Calculated properties

At the PBE0-D3(BJ)/SMD//B3LYP-D4 level, Ge-Ge bond cleavage in GeH2(GeH3)-GeH3 (a cluster model of germanium) by HF2⁻ in aqueous solution (direct mechanism with no adduct intermediate, 3 additional explicit waters, etchant concentration 1 mol/L) (remark: this method missed its lab check) shows a ΔG of the reactant complex vs. separated reactants (25 °C) of 28.4 kJ mol⁻¹, a Gibbs energy of the transition state relative to the separated reactants (Ge-F forms, Ge-Ge breaks and H transfer, 25 °C) of 152.2 kJ/mol and a Gibbs free energy change from the separated reactants to the product complex at 25 °C of 59.6 kJ mol⁻¹.
According to PBE0-D3(BJ)/SMD//B3LYP-D4, the aqueous cleavage of the B-O bond of [B(OH)2(OOH)-OH]⁻ by H2O2 (keeping its O-O bond) (3 additional explicit water molecules, 1 M etchant, dissociative pathway) (remark: this method missed its lab check) has a ΔG of the reactant complex vs. separated reactants (25 °C) of 4.8 kJ mol⁻¹, a Gibbs energy of the first transition state relative to the separated reactants (B-O breaks and H transfer, 25 °C) of 58.9 kJ/mol, a G_rel of the intermediate (bond cleaved without replacement, T = 25 °C, isolated reactants as zero) of 21.0 kJ mol⁻¹, a ΔG of TS2 vs. separated reactants (B–O formation, 25 °C) of 49.2 kJ mol⁻¹ and a Gibbs free energy change from the separated reactants to the product complex at 25 °C of 3.3 kJ mol⁻¹.
At the ωB97M-V/C-PCM//B3LYP-D4 level, aqueous Si-N scission with HF2⁻ as the etching species (Si(NH2)3-N(CH3)SiH3 cluster for SiCN) (explicit solvation by 3 further H2O, 1 mol dm⁻³ etchant, by an associative mechanism) (remark: this method missed its lab check) shows a ΔG of the reactant complex vs. separated reactants (25 °C) of 40.6 kJ mol⁻¹, a Gibbs free energy change at 25 °C from the separated reactants to transition state 1 (Si-F bond-forming step) of 57.5 kJ mol⁻¹, a relative Gibbs energy of intermediate 1 (adduct, 25 °C, separated reactants = 0) of -2.1 kJ mol⁻¹, a second-intermediate free energy referenced to the free reactants (adduct, 25 °C) of 63.8 kJ mol⁻¹, a relative Gibbs energy of intermediate 3 (adduct, 25 °C, separated reactants = 0) of 16.6 kJ mol⁻¹ and a TS4 Gibbs energy ΔG referenced to the separate reactants at 25 °C (Si–N bond rupture) of 29.0 kJ mol⁻¹.
At the ωB97M-V/SMD//B3LYP-D4 level, acid hydrolysis of the Si–C bond in the low-k organosilicate cluster model SiF3-CH3 by aqueous H3O⁺ (explicit solvation by 3 further H2O, 1 mol dm⁻³ etchant, by an associative mechanism) (remark: this method missed its lab check; probably too high, as the hydronium must stay beside the bond) shows a ΔG of the reactant complex vs. separated reactants (25 °C) of 38.6 kJ mol⁻¹, a Gibbs energy of activation for TS1 measured from the separated reactants (Si-O formation and H transfer, 25 °C) of 104.0 kJ mol⁻¹, a relative Gibbs energy of intermediate 1 (adduct, 25 °C, separated reactants = 0) of 81.7 kJ mol⁻¹, a free energy of the Si–O bond-forming/H-transfer transition state TS2 at 25 °C relative to the reactants at infinite separation of 123.4 kJ mol⁻¹, a second-intermediate free energy referenced to the free reactants (adduct, 25 °C) of 97.1 kJ mol⁻¹ and a relative Gibbs energy of intermediate 3 (adduct, 25 °C, separated reactants = 0) of 62.9 kJ mol⁻¹.
According to PBE0-D3(BJ)/SMD//B3LYP-D4, the Si(NHSiH3)3-NH2 + H2SO4 reaction in water (Si–N bond breaking, silicon nitride cluster model) (associative reaction path, 1 M etchant as a preformed complex, 3 added explicit waters) (remark: this method missed its lab check) has a ΔG of the reactant complex vs. separated reactants (25 °C) of -38.4 kJ mol⁻¹, a relative Gibbs energy of intermediate 1 (adduct, 25 °C, separated reactants = 0) of -14.5 kJ mol⁻¹, a free energy of the second transition state (2 hydrogen transfers) with respect to the isolated reactants at 25 °C of -8.6 kJ mol⁻¹, a second-intermediate free energy referenced to the free reactants (adduct, 25 °C) of -38.3 kJ mol⁻¹, a ΔG(separated reactants → Si-N cleavage TS3) at 25 °C of -12.4 kJ mol⁻¹ and a Gibbs free energy change from the separated reactants to the product complex at 25 °C of -89.2 kJ mol⁻¹.
At the PBE0-D3(BJ)/SMD//B3LYP-D4 level, the aqueous cleavage of the Si-N bond of Si(SiH3)(NH2)2-NHSiH3 (a cluster model of silicon-rich nitride) by water (helped by H3PO4) (3 further explicit waters, etchant at 1 mol/L, associative path) (remark: this method missed its lab check) shows a ΔG of the reactant complex vs. separated reactants (25 °C) of -9.7 kJ mol⁻¹, a Gibbs free energy change at 25 °C from the separated reactants to transition state 1 (Si-O bond-forming step) of 25.9 kJ mol⁻¹, a relative Gibbs energy of intermediate 1 (adduct, 25 °C, separated reactants = 0) of -5.1 kJ mol⁻¹, a free energy of the second transition state (2 hydrogen transfers) with respect to the isolated reactants at 25 °C of -6.8 kJ mol⁻¹, a second-intermediate free energy referenced to the free reactants (adduct, 25 °C) of -54.2 kJ mol⁻¹ and a Gibbs free energy change at 25 °C from the isolated reactants to the third transition state (transfer of hydrogen) of -18.9 kJ mol⁻¹.
According to r²SCAN-D4/SMD//B3LYP-D4, the aqueous cleavage of the Sn-O bond of Sn(OH)3-OSi(OH)3 (a cluster model of a silicate of Sn) by OH⁻ (3 further explicit waters, etchant at 1 mol/L, hydrolysis) (remark: this method missed its lab check; includes the metal's uptake of water; the metal may hold too few waters; forms with a further bridge, which can be much lower, were left out) has a ΔG of the reactant complex vs. separated reactants (25 °C) of -108.3 kJ mol⁻¹ and a Gibbs free energy change from the separated reactants to the product complex at 25 °C of -90.6 kJ mol⁻¹.
At the PBE0-D3(BJ)/SMD//B3LYP-D4 level, the aqueous reaction of OH⁻ and N(CH3)4⁺ with Si(OH)3-N(SiH3)2 (a model cluster for Si3N4) that breaks the Si–N bond (associative reaction path, 1 M etchant as a preformed complex, 3 added explicit waters) (remark: this method missed its lab check) shows a ΔG of the reactant complex vs. separated reactants (25 °C) of -24.6 kJ mol⁻¹, a Gibbs free energy change at 25 °C from the separated reactants to transition state 1 (Si-O bond-forming step) of 39.2 kJ mol⁻¹, a G(adduct intermediate) − G(separated reactants) at 25 °C of 7.8 kJ mol⁻¹, a ΔG_TS2 (Si-N breaking + H transfer, T = 25 °C, relative to the free reactants) of 44.0 kJ mol⁻¹ and a Gibbs free energy change from the separated reactants to the product complex at 25 °C of -47.0 kJ mol⁻¹.
According to ωB97M-V/C-PCM//B3LYP-D4, aqueous Si-O scission with HF2⁻ as the etching species (Si(OH)F2-OSi(OH)3 cluster for SiO2) (explicit solvation by 3 further H2O, 1 mol dm⁻³ etchant, by an associative mechanism) (remark: this method missed its lab check) has a ΔG of the reactant complex vs. separated reactants (25 °C) of -8.5 kJ mol⁻¹, a Gibbs energy of activation for TS1 measured from the separated reactants (Si-F formation and H transfer, 25 °C) of 8.5 kJ mol⁻¹, a relative Gibbs energy of intermediate 1 (adduct, 25 °C, separated reactants = 0) of -20.6 kJ mol⁻¹, a free energy of the Si–F bond-forming/H-transfer transition state TS2 at 25 °C relative to the reactants at infinite separation of 24.3 kJ mol⁻¹, a second-intermediate free energy referenced to the free reactants (adduct, 25 °C) of 14.1 kJ mol⁻¹ and a relative Gibbs energy of intermediate 3 (adduct, 25 °C, separated reactants = 0) of -8.4 kJ mol⁻¹.
According to ωB97M-V/C-PCM//B3LYP-D4, Ge–H bond rupture by H2O attack on the Ge model cluster Ge(GeH3)(OH)2–H in liquid water (associative mechanism, in pure water, 3 extra water molecules treated explicitly) (remark: this method missed its lab check) has a ΔG of the reactant complex vs. separated reactants (25 °C) of 8.6 kJ mol⁻¹, a G(adduct intermediate) − G(separated reactants) at 25 °C of 100.7 kJ mol⁻¹, a ΔG(TS2, Ge–H cleavage + H transfer) vs. separated reactants at 25 °C of 144.2 kJ mol⁻¹ and a Gibbs free energy change from the separated reactants to the product complex at 25 °C of -9.2 kJ mol⁻¹.
According to r²SCAN-D4/SMD//B3LYP-D4, the Y-O bond-breaking step in the wet etch of Y(OH)2(H2O)-OSi(OH)3 (cluster model of Y silicate) by aqueous H2O2 (O-O bond retained) (explicit solvation by 3 further H2O, 1 mol dm⁻³ etchant, mechanism in which the metal first coordinates the new ligand) (remark: this method missed its lab check; includes the metal's uptake of water; the metal may hold too few waters; forms with a further bridge, which can be much lower, were left out) has a ΔG of the reactant complex vs. separated reactants (25 °C) of -57.1 kJ mol⁻¹, a Gibbs free energy change at 25 °C from the separated reactants to transition state 1 (Y-O bond-forming step) of -38.0 kJ mol⁻¹, a G(first intermediate) − G(separated reactants) at 25 °C (intermediate with the bond intact and a new non-water group on the metal) of -51.9 kJ mol⁻¹, a free energy of the second transition state (2 hydrogen transfers) with respect to the isolated reactants at 25 °C of -45.8 kJ mol⁻¹, a relative Gibbs energy ΔG of INT2 (bond uncleaved, incoming non-water group bound to the metal, 25 °C, separated reactants as zero) of -69.0 kJ mol⁻¹ and a Gibbs energy ΔG of transition state 3 (involving 2 hydrogen transfers) at 25 °C referenced to the reactants at infinite separation of -58.2 kJ mol⁻¹.
According to PBE0-D3(BJ)/SMD//B3LYP-D4, the aqueous cleavage of the Si-O bond of Si(OH)3-OH by acid hydrolysis with H3O⁺ (3 further explicit waters, etchant at 1 mol/L, associative path) (remark: this method missed its lab check; probably too high, as the hydronium must stay beside the bond) has a ΔG of the reactant complex vs. separated reactants (25 °C) of 24.0 kJ mol⁻¹, a Gibbs energy of activation for TS1 measured from the separated reactants (Si-O formation and H transfer, 25 °C) of 65.9 kJ mol⁻¹, a G(adduct intermediate) − G(separated reactants) at 25 °C of 68.3 kJ mol⁻¹, a ΔG_TS2 (Si-O breaking + H transfer, T = 25 °C, relative to the free reactants) of 65.2 kJ mol⁻¹ and a Gibbs free energy change from the separated reactants to the product complex at 25 °C of 22.9 kJ mol⁻¹.
At the LC-ωPBE-D3(BJ)/SMD//B3LYP-D4 level, the aqueous cleavage of the Si-N bond of Si(NH2)2(OH)-NHSiH3 (a cluster model of silicon nitride) by H2PO4⁻ (3 further explicit waters, etchant at 1 mol/L, associative path) (remark: this method missed its lab check) shows a ΔG of the reactant complex vs. separated reactants (25 °C) of 3.1 kJ mol⁻¹, a Gibbs energy of activation for TS1 measured from the separated reactants (Si-O formation and H transfer, 25 °C) of 34.6 kJ mol⁻¹, a relative Gibbs energy of intermediate 1 (adduct, 25 °C, separated reactants = 0) of -32.3 kJ mol⁻¹, a Gibbs free energy of the second transition state (H transfer) relative to the separated reactants at 25 °C of -12.1 kJ mol⁻¹, a second-intermediate free energy referenced to the free reactants (adduct, 25 °C) of -21.0 kJ mol⁻¹ and a Gibbs free energy change from the separated reactants to the product complex at 25 °C of -25.5 kJ mol⁻¹.
At the ωB97M-V/SMD//B3LYP-D4 level, the aqueous oxidation of the Si-H bond of Si(OH)-H on an edge of a ten-atom cage cut from silicon and capped with H, as on a (100) face (a cluster model of silicon) by HO2⁻ (extra explicit H2O: 3, etchant: 1 mol/L, reaction type: multistep oxidation) (remark: this method missed its lab check) shows a ΔG of the reactant complex vs. separated reactants (25 °C) of -12.2 kJ mol⁻¹, a Gibbs free energy change at 25 °C from the separated reactants to transition state 1 (Si-O bond-forming step) of 17.5 kJ mol⁻¹, a G(adduct intermediate) − G(separated reactants) at 25 °C of -2.3 kJ mol⁻¹ and a Gibbs free energy change from the separated reactants to the product complex at 25 °C of -451.5 kJ mol⁻¹.
According to PBE0-D3(BJ)/SMD//B3LYP-D4, the cleavage of the Si–Ge bond by HF in water for the SiH2F-GeH3 cluster model of SiGe (explicit solvation by 3 further H2O, 1 mol dm⁻³ etchant, by an associative mechanism) (remark: this method missed its lab check) has a ΔG of the reactant complex vs. separated reactants (25 °C) of 26.4 kJ mol⁻¹, a Gibbs energy of activation for TS1 measured from the separated reactants (Si-F formation and H transfer, 25 °C) of 31.8 kJ mol⁻¹, a relative Gibbs energy of intermediate 1 (adduct, 25 °C, separated reactants = 0) of 27.6 kJ mol⁻¹, a G(TS2) − G(separated reactants) for the Si–Ge bond-breaking step at 25 °C of 71.7 kJ mol⁻¹, a free energy of intermediate 2, with the bond cleaved and a new group on the centre, relative to the isolated reactants at 25 °C of 57.3 kJ mol⁻¹ and a Gibbs energy ΔG of transition state 3 (involving 2 hydrogen transfers) at 25 °C referenced to the reactants at infinite separation of 64.0 kJ mol⁻¹.
At the ωB97M-V/SMD//B3LYP-D4 level, Ge–Si bond oxidation in GeH2(SiH3)-SiH3 (SiGe cluster model) by aqueous Cl2 (microsolvated by 3 additional waters, 1 mol/L etchant, concerted oxidation) (remark: this method missed its lab check) shows a ΔG of the reactant complex vs. separated reactants (25 °C) of 29.2 kJ mol⁻¹, a Gibbs energy of activation Δ‡G at 25 °C referenced to the separated reactants (Ge–Cl and Si–Cl bond making, Ge–Si and Cl–Cl bond breaking) of 103.7 kJ mol⁻¹ and a Gibbs free energy change from the separated reactants to the product complex at 25 °C of -326.0 kJ mol⁻¹.
According to ωB97M-V/C-PCM//B3LYP-D4, the Ti(OH)3-NHTi(OH)3 + HF2⁻ reaction in water (Ti–N cleavage, cluster model of an oxidized Ti nitride surface) (explicit solvation by 3 further H2O, 1 mol dm⁻³ etchant, mechanism in which the metal first coordinates the new ligand) (remark: this method missed its lab check; includes the metal's uptake of water; the metal may hold too few waters; forms with a further bridge, which can be much lower, were left out) has a ΔG of the reactant complex vs. separated reactants (25 °C) of -3.4 kJ mol⁻¹, a Gibbs free energy change at 25 °C from the separated reactants to transition state 1 (Ti-F bond-forming step) of 7.7 kJ mol⁻¹, a G(first intermediate) − G(separated reactants) at 25 °C (intermediate with the bond intact and a new non-water group on the metal) of -44.8 kJ mol⁻¹, a ΔG of TS2 vs. separated reactants (Ti–F formation, 25 °C) of -38.0 kJ mol⁻¹, a relative Gibbs energy ΔG of INT2 (bond uncleaved, incoming non-water group bound to the metal, 25 °C, separated reactants as zero) of -90.4 kJ mol⁻¹ and a ΔG(separated reactants → Ti-N cleavage TS3) at 25 °C of -63.2 kJ mol⁻¹.
According to PBE0-D3(BJ)/SMD//B3LYP-D4, the aqueous cleavage of the Ge-Si bond of GeH3-SiH3 (a cluster model of SiGe) by water (3 further explicit waters, in pure water, direct path with no adduct) (remark: this method missed its lab check) has a ΔG of the reactant complex vs. separated reactants (25 °C) of 20.5 kJ mol⁻¹, a free energy of activation for step 1 (Ge-Si bond rupture with Ge-O bond formation) relative to the separate reactants at 25 °C of 194.1 kJ mol⁻¹, a relative free energy of the post-cleavage intermediate carrying a new group on its center (25 °C, sum of isolated reactants set to zero) of 173.2 kJ mol⁻¹ and a Gibbs free energy change from the separated reactants to the product complex at 25 °C of 27.6 kJ mol⁻¹.
According to LC-ωPBE-D3(BJ)/SMD//B3LYP-D4, the aqueous oxidation of the Si-Si bond of SiH2(OH)-SiH2BH3⁻ (a cluster model of boron-doped silicon) by H2O2 (extra explicit H2O: 3, etchant: 1 mol/L, reaction type: multistep oxidation) (remark: this method missed its lab check) has a ΔG of the reactant complex vs. separated reactants (25 °C) of 24.5 kJ mol⁻¹, a G_rel of the 1st TS (Si–O formation with 3-fold H transfer, 25 °C, separated reactants as reference) of 106.1 kJ mol⁻¹, a G(adduct intermediate) − G(separated reactants) at 25 °C of 105.3 kJ mol⁻¹, a relative free energy ΔG of transition state 2 (3 H transfers accompanying Si–O formation and rupture of Si–Si and O–O) at 25 °C with the separated reactants taken as zero of 146.0 kJ mol⁻¹ and a Gibbs free energy change from the separated reactants to the product complex at 25 °C of -504.1 kJ mol⁻¹.
According to ωB97M-V/SMD//B3LYP-D4, the cleavage of the Hf–O bond by H3PO4 in water for the Hf(OH)3-OHf(OH)3 cluster model of HfO2 (explicit solvation by 3 further H2O, 1 mol dm⁻³ etchant, mechanism in which the metal first coordinates the new ligand) (remark: this method missed its lab check; includes the metal's uptake of water; the metal may hold too few waters; forms with a further bridge, which can be much lower, were left out) has a ΔG of the reactant complex vs. separated reactants (25 °C) of -99.1 kJ mol⁻¹, a Gibbs free energy change at 25 °C from the separated reactants to transition state 1 (Hf-O bond-forming step) of -68.9 kJ mol⁻¹, a ΔG(separated reactants → intermediate) at 25 °C, with the bond still intact and a new ligand other than water on the metal of -125.2 kJ mol⁻¹, a G(TS2) − G(separated reactants) for the Hf–O bond-breaking step at 25 °C of -76.1 kJ mol⁻¹ and a Gibbs free energy change from the separated reactants to the product complex at 25 °C of -77.5 kJ mol⁻¹.
According to r²SCAN-D4/SMD//B3LYP-D4, the NH3-assisted reaction of H2O with Si(SiH3)3-H (Si cluster model) that breaks the Si–H bond in aqueous solution (explicit solvation by 3 further H2O, 1 mol dm⁻³ etchant, by an associative mechanism) (remark: this method missed its lab check) has a ΔG of the reactant complex vs. separated reactants (25 °C) of 29.1 kJ mol⁻¹, a Gibbs energy of activation for TS1 measured from the separated reactants (Si-O formation and H transfer, 25 °C) of 75.9 kJ mol⁻¹, a G(adduct intermediate) − G(separated reactants) at 25 °C of 65.6 kJ mol⁻¹, a G_TS2 − ΣG(isolated reactants) at 25 °C (cleavage of the Si–H bond accompanied by 2 H transfers) of 88.4 kJ mol⁻¹ and a Gibbs free energy change from the separated reactants to the product complex at 25 °C of -29.7 kJ mol⁻¹.
At the LC-ωPBE-D3(BJ)/SMD//B3LYP-D4 level, F⁻-assisted hydrolysis of the Si–N bond in the silicon nitride cluster model SiF3-NHSiH3 in aqueous solution (explicit solvation by 3 further H2O, 1 mol dm⁻³ etchant, by an associative mechanism) (remark: this method missed its lab check) shows a ΔG of the reactant complex vs. separated reactants (25 °C) of 19.2 kJ mol⁻¹, a Gibbs free energy change at 25 °C from the separated reactants to transition state 1 (Si-F bond-forming step) of 25.4 kJ mol⁻¹, a relative Gibbs energy of intermediate 1 (adduct, 25 °C, separated reactants = 0) of -27.2 kJ mol⁻¹, a ΔG of TS2 vs. separated reactants (Si–O formation, 25 °C) of 5.3 kJ mol⁻¹, a second-intermediate free energy referenced to the free reactants (adduct, 25 °C) of -2.1 kJ mol⁻¹ and a Gibbs energy ΔG of transition state 3 (involving 2 hydrogen transfers) at 25 °C referenced to the reactants at infinite separation of 8.2 kJ mol⁻¹.
At the ωB97M-V/SMD//B3LYP-D4 level, hydrolysis of the Si–O bond in the SiO2 cluster model Si(OSiH3)(OH)2-OSiH3 by H2O in aqueous solution (associative mechanism, in pure water, 3 extra water molecules treated explicitly) (remark: this method missed its lab check) shows a ΔG of the reactant complex vs. separated reactants (25 °C) of 11.8 kJ mol⁻¹, a relative Gibbs energy of intermediate 1 (adduct, 25 °C, separated reactants = 0) of 52.4 kJ mol⁻¹, a second-intermediate free energy referenced to the free reactants (adduct, 25 °C) of 90.3 kJ mol⁻¹, a relative Gibbs energy of intermediate 3 (adduct, 25 °C, separated reactants = 0) of 78.9 kJ mol⁻¹ and a Gibbs free energy change from the separated reactants to the product complex at 25 °C of 25.9 kJ mol⁻¹.
At the r²SCAN-D4/SMD//B3LYP-D4 level, acid hydrolysis of the Si–O bond in the SiO2 cluster model Si(OH)3-OSiH3 by aqueous H3O⁺ (explicit solvation by 3 further H2O, 1 mol dm⁻³ etchant, by an associative mechanism) (remark: this method missed its lab check; probably too high, as the hydronium must stay beside the bond) shows a ΔG of the reactant complex vs. separated reactants (25 °C) of 20.3 kJ mol⁻¹, a Gibbs energy of activation for TS1 measured from the separated reactants (Si-O formation and H transfer, 25 °C) of 81.3 kJ mol⁻¹, a G(adduct intermediate) − G(separated reactants) at 25 °C of 80.9 kJ mol⁻¹, a ΔG_TS2 (Si-O breaking + H transfer, T = 25 °C, relative to the free reactants) of 78.6 kJ mol⁻¹ and a Gibbs free energy change from the separated reactants to the product complex at 25 °C of 41.0 kJ mol⁻¹.
At the r²SCAN-D4/SMD//B3LYP-D4 level, the aqueous cleavage of the Si-O bond of Si(OH)2-O in the ring Si(OH)2O(Si(OH)2O)3 (a cluster model of SiO2) by H3PO4 (explicit solvation by 3 further H2O, 1 mol dm⁻³ etchant, by an associative mechanism) (remark: this method missed its lab check) shows a ΔG of the reactant complex vs. separated reactants (25 °C) of -21.9 kJ mol⁻¹, a Gibbs free energy change at 25 °C from the separated reactants to transition state 1 (Si-O bond-forming step) of 38.2 kJ mol⁻¹, a G(adduct intermediate) − G(separated reactants) at 25 °C of 33.8 kJ mol⁻¹, a ΔG_TS2 (Si-O breaking + H transfer, T = 25 °C, relative to the free reactants) of 47.0 kJ mol⁻¹ and a Gibbs free energy change from the separated reactants to the product complex at 25 °C of 0.7 kJ mol⁻¹.
At the PBE0-D3(BJ)/SMD//B3LYP-D4 level, the oxidation of the Si–H bond in the silicon cluster model Si(SiH3)3–H by ClO⁻ in aqueous solution (extra explicit H2O: 3, etchant: 1 mol/L, reaction type: multistep oxidation) (remark: this method missed its lab check) shows a ΔG of the reactant complex vs. separated reactants (25 °C) of 39.4 kJ mol⁻¹, a Gibbs free energy change at 25 °C from the separated reactants to transition state 1 (Si-O bond-forming step) of 62.9 kJ mol⁻¹, a G(adduct intermediate) − G(separated reactants) at 25 °C of 53.5 kJ mol⁻¹, a Gibbs energy of the second transition state relative to the separated reactants (H-O forms, Si-H breaks and O-Cl breaks, 25 °C) of 78.4 kJ/mol and a Gibbs free energy change from the separated reactants to the product complex at 25 °C of -351.9 kJ mol⁻¹.
According to ωB97M-V/SMD//B3LYP-D4, the cleavage of the Ga–As bond by HCl in water for the GaCl2(H2O)-AsH2 cluster model of GaAs (extra explicit H2O: 3, etchant: 1 mol/L, preassociated, pathway: metal binds incoming ligand first) (remark: this method missed its lab check; includes the metal's uptake of water; the metal may hold too few waters) has a ΔG of the reactant complex vs. separated reactants (25 °C) of 6.2 kJ mol⁻¹, a Gibbs free energy change at 25 °C from the separated reactants to transition state 1 (Ga-Cl bond-forming step) of 42.4 kJ mol⁻¹, a G(first intermediate) − G(separated reactants) at 25 °C (intermediate with the bond intact and a new non-water group on the metal) of -16.3 kJ mol⁻¹, a Gibbs free energy of the second transition state (H transfer) relative to the separated reactants at 25 °C of 32.9 kJ mol⁻¹, a relative Gibbs energy ΔG of INT2 (bond uncleaved, incoming non-water group bound to the metal, 25 °C, separated reactants as zero) of -1.3 kJ mol⁻¹ and a Gibbs free energy change from the separated reactants to the product complex at 25 °C of -25.5 kJ mol⁻¹.
According to ωB97M-V/C-PCM//B3LYP-D4, the reaction Si(SiH3)2(OH)-SiH3 + HF (Si-Si cleavage, aqueous, Si cluster model) (explicit solvation by 3 further H2O, 1 mol dm⁻³ etchant, by an associative mechanism) (remark: this method missed its lab check) has a ΔG of the reactant complex vs. separated reactants (25 °C) of 20.5 kJ mol⁻¹, a G_rel of the 1st TS (Si–F formation with 2-fold H transfer, 25 °C, separated reactants as reference) of 76.6 kJ mol⁻¹, a G(adduct intermediate) − G(separated reactants) at 25 °C of 74.7 kJ mol⁻¹, a TS2 free energy relative to the sum of the isolated reactants (Si-Si breaking, transfer of 2 H, T = 25 °C) of 105.5 kJ mol⁻¹ and a Gibbs free energy change from the separated reactants to the product complex at 25 °C of -84.0 kJ mol⁻¹.
At the ωB97M-V/C-PCM//B3LYP-D4 level, the aqueous cleavage of the Si-F bond of SiH3-F by water (3 further explicit waters, in pure water, associative path) (remark: this method missed its lab check) shows a ΔG of the reactant complex vs. separated reactants (25 °C) of 25.9 kJ mol⁻¹, a relative Gibbs energy of intermediate 1 (adduct, 25 °C, separated reactants = 0) of 17.1 kJ mol⁻¹, a second-intermediate free energy referenced to the free reactants (adduct, 25 °C) of 72.8 kJ mol⁻¹ and a Gibbs free energy change from the separated reactants to the product complex at 25 °C of 26.3 kJ mol⁻¹.
At the PBE0-D3(BJ)/SMD//B3LYP-D4 level, Si–Ge bond oxidation in SiH(OH)2-GeH3 (SiGe cluster model) by aqueous H2O2 (extra explicit H2O: 3, etchant: 1 mol/L, reaction type: multistep oxidation) (remark: this method missed its lab check) shows a ΔG of the reactant complex vs. separated reactants (25 °C) of 18.1 kJ mol⁻¹, a relative Gibbs energy of intermediate 1 (adduct, 25 °C, separated reactants = 0) of 74.7 kJ mol⁻¹, a second-intermediate free energy referenced to the free reactants (adduct, 25 °C) of 52.3 kJ mol⁻¹, a Gibbs energy of the third transition state relative to the separated reactants (Ge-O forms, Si-Ge breaks, O-O breaks and H transfer, 25 °C) of 75.8 kJ/mol and a Gibbs free energy change from the separated reactants to the product complex at 25 °C of -445.5 kJ mol⁻¹.
According to r²SCAN-D4/SMD//B3LYP-D4, the cleavage of the Si–O bond by HCl in water for the Si(OSiH3)F2-OSiH3 cluster model of SiO2 (associative reaction path, 1 M etchant as a preformed complex, 3 added explicit waters) (remark: this method missed its lab check) has a ΔG of the reactant complex vs. separated reactants (25 °C) of 23.1 kJ mol⁻¹, a Gibbs free energy change at 25 °C from the separated reactants to transition state 1 (Si-O bond-forming step) of 61.9 kJ mol⁻¹, a relative Gibbs energy of intermediate 1 (adduct, 25 °C, separated reactants = 0) of 52.9 kJ mol⁻¹, a free energy of the Si–Cl bond-forming/H-transfer transition state TS2 at 25 °C relative to the reactants at infinite separation of 90.6 kJ mol⁻¹, a second-intermediate free energy referenced to the free reactants (adduct, 25 °C) of 85.2 kJ mol⁻¹ and a ΔG(separated reactants → Si-O cleavage TS3) at 25 °C of 99.6 kJ mol⁻¹.
According to DLPNO-CCSD(T)/CBS//B3LYP-D4 plus ωB97M-V/SMD solvation, the aqueous oxidation of the Si-Sb bond of SiH2(OH)-SbH2 (a cluster model of antimony-doped silicon) by H2O2 (3 further explicit waters, etchant at 1 mol/L, multistep oxidation) (remark: this method missed its lab check) has a ΔG of the reactant complex vs. separated reactants (25 °C) of 26.8 kJ mol⁻¹, a relative Gibbs energy of intermediate 1 (adduct, 25 °C, separated reactants = 0) of 82.7 kJ mol⁻¹, a G(TS2) − G(separated reactants) for the Si–Sb bond-breaking step at 25 °C of 85.1 kJ mol⁻¹, a free energy of intermediate 2, with the bond cleaved and a new group on the centre, relative to the isolated reactants at 25 °C of 74.4 kJ mol⁻¹, a Gibbs energy of the third transition state relative to the separated reactants (Sb-O forms, O-O breaks and H transfer, 25 °C) of 88.0 kJ/mol and a Gibbs free energy change from the separated reactants to the product complex at 25 °C of -411.7 kJ mol⁻¹.